- BiSbTe₃ [P2/m], Cu interstitial (Cuᵢ), ordered phase of the alloy: DD-RSH-CAM distance between Cu and its nearest neighbor Te in the +1 charge state 2.61 Å